Computed values

When Li2ZnSiTe4 in I-4 is calculated with G0W0 from r2SCAN, the G0W0 onset of fast impact ionisation for electrons is 6.07 eV, the calculated G₀W₀ bandgap Eg entering the impact ionisation rates is 2.87 eV and the G_0W_0 lifetime τe at E − E_CBM = 15 eV is 0.56 fs.